HSE06 run on Cd1 Cu3 S3 Se1 (space group No. 25) (remark: doubtful: it includes the strain energy of another functional's geometry) finished: formation energy from the elements = -0.2 eV per atom
PBEsol run on Cd1 Cu2 Pb1 S3 Se1 (space group No. 1) finished: formation energy from the elements = -0.3 eV per atom
WC run on Cd1 O2 Zn1 (space group No. 122) (remark: doubtful: it includes the strain energy of another functional's geometry) finished: formation energy from the elements = -1.4 eV per atom
HSE06 run on Ag1 Fe2 Ni4 Pt1 (space group No. 123) (remark: doubtful: it includes the strain energy of another functional's geometry) finished: formation energy from the elements = -0.1 eV per atom
PBEsol run on Zn3Hg3S4Te2 (space group P3m1) finished: formation energy from the elements = -0.3 eV per atom
MACE-MPA-0 (machine-learned potential) run on Cs1 Ga5 S8 (space group No. 12) (remark: doubtful: it relaxed to a cell whose proportions differ from the given one's by over 8%) finished: formation energy from the elements = -0.7 eV per atom
SevenNet-l3i5 (machine-learned potential) run on As2 Ba1 Li4 (space group No. 166) finished: formation energy from the elements = -0.9 eV per atom
r2SCAN run on Cu2 Ni1 (space group No. 63) finished: formation energy from the elements = 0.0 eV per atom
r2SCAN run on Cu1 La4 O7 (space group No. 12) finished: formation energy from the elements = -3.3 eV per atom
r2SCAN run on As2 Bi1 La4 Sb1 (space group No. 10) finished: formation energy from the elements = -1.6 eV per atom
PET-OMat-S (machine-learned potential) run on Ba2 In1 Li6 (space group No. 164) finished: formation energy from the elements = -0.1 eV per atom
PBEsol run on Cd5 S1 Te6 Zn2 (space group No. 8) finished: formation energy from the elements = -0.4 eV per atom
SevenNet-l3i5 (machine-learned potential) run on Nb1 Sn4 Ta1 (space group No. 97) finished: formation energy from the elements = -0.1 eV per atom
HSE06 run on Cd3 S3 Sn1 Te1 (space group No. 38) (remark: doubtful: it includes the strain energy of another functional's geometry) finished: formation energy from the elements = -0.4 eV per atom
HSE06 run on Nb1 Pt2 Ta3 W2 (space group No. 25) finished: formation energy from the elements = -0.4 eV per atom
PBEsol run on Cd2Zn5S7 (space group R3m) finished: formation energy from the elements = -0.7 eV per atom
HSE06 run on Au6 La1 Si2 (space group No. 123) finished: formation energy from the elements = -0.4 eV per atom
PBEsol run on As2 Be1 Cs4 (space group No. 166) finished: formation energy from the elements = -0.4 eV per atom
PBEsol run on Eu1 Fe5 (space group No. 191) finished: formation energy from the elements = 0.2 eV per atom
PBEsol run on B2 Fe1 Ir1 La1 (space group No. 119) finished: formation energy from the elements = -0.5 eV per atom
HSE06 run on Al1 V3 (space group No. 63) finished: formation energy from the elements = -0.2 eV per atom
OFR2 run on In8As3Sb5 (space group R3m) (remark: doubtful: it includes the strain energy of another functional's geometry) finished: formation energy from the elements = -0.2 eV per atom
PET-MAD-S 1.6 (machine-learned potential) run on C1 S1 Sc2 (space group No. 166) finished: formation energy from the elements = -1.6 eV per atom
r2SCAN+SOC run on Ag2 Al1 Ba1 Se4 (space group No. 121) (remark: doubtful: it includes the strain energy of another functional's geometry) finished: formation energy from the elements = -1.0 eV per atom